Computed values

| Formula | Symmetry | System | Method | Computed band gap E$_{g}$ [eV] |
|---|---|---|---|---|
| PtSSe | - | sheet | DFT-HSE06 | 2.28 |
| Sn$_{2}$PbSiGe$_{4}$ | No. 6 | - | DFT-PBEsol | 0.00 |
| ZrN (zirconium nitride) | - | (10$\bar{1}$0)-cut slab, t ≈ 11 Å, outermost N atoms replaced with As | DFT (LDA) | 0.00 |
| (11$\bar{2}$0)-oriented AlBN$_{2}$ surface | No. 156 | film thickness 7.1 Å | DFT-HSE06 | 3.62 |